Ga₈Ir₃Er₃ (space group Immm) by r²SCAN => n(Ga 4p) per atom summed over filled states 2.2, band center ε_4p − E_F of occupied Ga states -3.61 eV
AgZr₃N (space group Cmcm) by r²SCAN => n(Zr 4d) per atom summed over filled states 2.9, band center ε_4d − E_F of occupied Zr states -2.04 eV, n(Ag 4d) per atom summed over filled states 9.6, band center ε_4d − E_F of occupied Ag states -5.45 eV, n(N 2p) per atom summed over filled states 4.1, band center ε_2p − E_F of occupied N states -4.92 eV
In₃Fe₂Zr₃ (space group P6̄2m) by r²SCAN => n(Zr 4d) per atom summed over filled states 3.2, band center ε_4d − E_F of occupied Zr states -1.96 eV, n(Fe 3d) per atom summed over filled states 6.7, band center ε_3d − E_F of occupied Fe states -2.26 eV, n(In 5s) per atom summed over filled states 1.1, band center ε_5s − E_F of occupied In states -6.19 eV
GaZn₂Rh₄Si (space group P4/mmm) by r²SCAN => n(Rh 4d) per atom summed over filled states 8.6, band center ε_4d − E_F of occupied Rh states -2.96 eV, n(Zn 3d) per atom summed over filled states 10, band center ε_3d − E_F of occupied Zn states -7.60 eV, n(Ga 4s) per atom summed over filled states 1.2, band center ε_4s − E_F of occupied Ga states -7.87 eV
CuNi₃Ca₂Sb₄ (space group P4̄m2) by r²SCAN => n(Sb 5p) per atom summed over filled states 4.0, band center ε_5p − E_F of occupied Sb states -3.63 eV
CaAg5SbO6 (space group P-31c) by r²SCAN => n(O 2p) per atom summed over filled states 5.1, occupied O 2p band center relative to the valence band maximum -3.25 eV
Zr₂Hf₂Mg (space group C2/c) by r²SCAN => n(Hf 5d) per atom summed over filled states 3.2, band center ε_5d − E_F of occupied Hf states -1.36 eV, n(Zr 4d) per atom summed over filled states 3.2, band center ε_4d − E_F of occupied Zr states -1.40 eV
In₂Pd₈Ti (space group C2/m) by r²SCAN => n(In 5p) per atom summed over filled states 2.0, band center ε_5p − E_F of occupied In states -3.69 eV
BaNb₂O₁₁P₂ (space group R3̄m) by r²SCAN => n(O 2p) per atom summed over filled states 5.0, occupied O 2p band center relative to the valence band maximum -2.68 eV
La₃PbI₃ (space group I4₁32) by r2SCAN+rVV10 => n(Pb 6s) per atom summed over filled states 1.4, band center ε_6s − E_F of occupied Pb states -8.71 eV, n(Pb 6p) per atom summed over filled states 2.9, band center ε_6p − E_F of occupied Pb states -1.82 eV, n(La 5d) per atom summed over filled states 2.2, band center ε_5d − E_F of occupied La states -2.68 eV
Na₂C₂O₄N₈·3H₂O (space group C2) by r²SCAN => n(C 2p) per atom summed over filled states 2.0, occupied C 2p band center relative to the valence band maximum -6.99 eV, n(O 2p) per atom summed over filled states 4.7, occupied O 2p band center relative to the valence band maximum -3.90 eV, n(N 2p) per atom summed over filled states 2.9, occupied N 2p band center relative to the valence band maximum -5.01 eV
C₄H₈Br₄STe (space group P1̄) by r2SCAN+rVV10 => n(S 3p) per atom summed over filled states 4.1, n(Br 4p) per atom summed over filled states 5.3, occupied Br 4p band center relative to the valence band maximum -1.87 eV
Ni₃Mn (space group C2/m) by r²SCAN => n(Mn 3d) per atom summed over filled states 5.7, band center ε_3d − E_F of occupied Mn states -2.62 eV, n(Ni 3d) per atom summed over filled states 8.8, band center ε_3d − E_F of occupied Ni states -2.21 eV
Hg₃OCl₂ (space group P1̄) by r2SCAN+rVV10 => n(Hg 5d) per atom summed over filled states 9.9, occupied Hg 5d band center relative to the valence band maximum -5.60 eV, n(O 2p) per atom summed over filled states 5.2, occupied O 2p band center relative to the valence band maximum -2.56 eV, n(Cl 3p) per atom summed over filled states 5.6, occupied Cl 3p band center relative to the valence band maximum -2.33 eV
Ga₂AuCuCa (space group I4̄m2) by r²SCAN => n(Ga 4p) per atom summed over filled states 2.7, band center ε_4p − E_F of occupied Ga states -2.86 eV
K3CoBr5 (space group I4/mcm) by r2SCAN+U+rVV10 => n(K 3p) per atom summed over filled states 6.0, occupied K 3p band center relative to the valence band maximum -12.35 eV, n(Co 3d) per atom summed over filled states 7.3, occupied Co 3d band center relative to the valence band maximum -3.45 eV, n(Br 4p) per atom summed over filled states 5.7, occupied Br 4p band center relative to the valence band maximum -1.52 eV